First-principles data

[SevenNet-0 (machine-learned potential)] Li2NbSe2 (P-4m2, #115) (remark: doubtful: the cell is unstable against strain in DFT): elastic modulus C11 = 19.72 GPa, elastic modulus C12 = 33.30 GPa, elastic modulus C13 = 17.60 GPa, elastic modulus C33 = 26.83 GPa, elastic modulus C44 = 0.75 GPa
[MACE-MPA-0 (machine-learned potential)] LaAgOTe (P3m1, #156): elastic modulus C11 = 66.97 GPa, elastic modulus C12 = 65.33 GPa, elastic modulus C13 = 30.13 GPa, elastic modulus C33 = 91.07 GPa, elastic modulus C44 = -28.70 GPa